## Fe3Co4Ge in P4/mmm
the RPA on formation and cohesion (on r2SCAN's orbitals) results
RPA cohesive energy: 4.31 eV atom⁻¹

## CaTi2N3 in P-3m1
the RPA on formation and cohesion (on r2SCAN's orbitals) results
RPA cohesive energy: 5.72 eV atom⁻¹